Calculated properties

Ba4Sr3MgGe4 (Pm) was studied in PET-OMat-S (machine-learned potential), where its Voigt–Reuss–Hill shear modulus equals 15.09 GPa, its VRH Young's modulus equals 37.77 GPa, its Voigt-Reuss-Hill Poisson ratio ν_VRH equals 0.251, its polycrystalline longitudinal sound velocity equals 3.199 km s⁻¹, its polycrystalline transverse sound velocity equals 1.843 km s⁻¹ and its Debye temperature derived from elastic moduli equals 186.1 K.
Within PET-OMat-S (machine-learned potential), Co3Pd2Ni (Imma) (remark: doubtful: it relaxed to a cell whose proportions differ from the given one's by over 8%) is found to have a Voigt–Reuss–Hill shear modulus of 78.41 GPa, a VRH Young's modulus of 204.6 GPa, a Voigt-Reuss-Hill Poisson ratio ν_VRH of 0.304, a polycrystalline longitudinal sound velocity of 5.301 km s⁻¹, a polycrystalline transverse sound velocity of 2.812 km s⁻¹ and a Debye temperature derived from elastic moduli of 403.0 K.
Within PET-OMat-S (machine-learned potential), YZn4In (Cmmm) is found to have a Voigt–Reuss–Hill shear modulus of 33.73 GPa, a VRH Young's modulus of 87.24 GPa, a Voigt-Reuss-Hill Poisson ratio ν_VRH of 0.293, a polycrystalline longitudinal sound velocity of 4.104 km s⁻¹, a polycrystalline transverse sound velocity of 2.220 km s⁻¹ and a Debye temperature derived from elastic moduli of 277.4 K.
Cu2ZnPbS2Se2 (P1) was studied in PET-OMat-S (machine-learned potential), where its Voigt–Reuss–Hill shear modulus equals 20.42 GPa, its VRH Young's modulus equals 54.83 GPa, its Voigt-Reuss-Hill Poisson ratio ν_VRH equals 0.343, its polycrystalline longitudinal sound velocity equals 3.884 km s⁻¹, its polycrystalline transverse sound velocity equals 1.900 km s⁻¹ and its Debye temperature derived from elastic moduli equals 224.0 K.
TiPd2Ag4 (C2/m) was studied in EAM (force field) (remark: doubtful: it relaxed to a cell whose proportions differ from the given one's by over 8%), where its Voigt–Reuss–Hill shear modulus equals 34.84 GPa, its VRH Young's modulus equals 95.73 GPa, its Voigt-Reuss-Hill Poisson ratio ν_VRH equals 0.374, its polycrystalline longitudinal sound velocity equals 4.165 km s⁻¹, its polycrystalline transverse sound velocity equals 1.870 km s⁻¹ and its Debye temperature derived from elastic moduli equals 246.8 K.
Within MACE-MPA-0 (machine-learned potential), Na2CuAsO4 (P1) (remark: doubtful) is found to have a Voigt–Reuss–Hill shear modulus of 19.38 GPa, a VRH Young's modulus of 52.79 GPa, a Voigt-Reuss-Hill Poisson ratio ν_VRH of 0.362, a polycrystalline longitudinal sound velocity of 4.958 km s⁻¹, a polycrystalline transverse sound velocity of 2.307 km s⁻¹ and a Debye temperature derived from elastic moduli of 319.7 K.
Within PET-OMAD-S+D3(BJ) (machine-learned potential), SrGa2P2 (P6_3/mmc) is found to have a Voigt–Reuss–Hill shear modulus of 50.29 GPa, a VRH Young's modulus of 122.0 GPa, an elastic constant C11 of 139.7 GPa, an elastic constant C12 of 45.55 GPa, an elastic constant C13 of 33.37 GPa and an elastic constant C33 of 136.0 GPa.
Nb2NiCo3 (R-3m) was studied in MACE-MPA-0 (machine-learned potential), where its Voigt–Reuss–Hill shear modulus equals 79.03 GPa, its VRH Young's modulus equals 213.2 GPa, its elastic constant C11 equals 362.8 GPa, its elastic constant C12 equals 200.1 GPa, its elastic constant C13 equals 168.2 GPa and its elastic constant C33 equals 323.3 GPa.